With r2SCAN+rVV10, we obtain for francium copper antimonide (Fr5CuSb2) (space group #166) a formation energy of -0.44 eV atom⁻¹.